First-principles data

Crystal & System & Method & Remark & Result \\
\hline
uncovered (110) face of tantalum & surface Ta atom (bonded to 10 Ta, and to 2 C of the adsorbate; 0.1 Å above the adsorbate-free surface's top heavy atom) beside reacted GaMe3 (split into CH3Ga (on Ta) and 2 × CH3 (on Ta)), surface concentration Γ = 0.81 nm⁻² & PBEsol ΔSCF on r2SCAN+rVV10 geometries & its lab check passed, but had no case like this; other products may be lower & E$_{B}$(Ta 4f7/2) (E$_{F}$ = 0, calibrated to one experimental line) 22.09 eV; ΔE$_{B}$(Ta 4f7/2) relative to the substrate line 0.53 eV \\
bare θ-TaN(0001), ending in Ta & surface Ta atom (bonded to 3 N, and to 2 Cl of the adsorbate; level with the adsorbate-free surface's top heavy atom) beside reacted MoO2Cl2 (split into ClMo (on Ta), 2 × O (on Ta) and Cl (on Ta)), surface concentration Γ = 1.12 nm⁻² & PBEsol ΔSCF on r2SCAN+rVV10 geometries & its lab check passed, but had no case like this; the surface is metastable, as it has a lower form; its calibration, in a metal, may not carry over; other products may be lower & E$_{B}$(Ta 4f7/2) (E$_{F}$ = 0, calibrated to one experimental line) 23.01 eV \\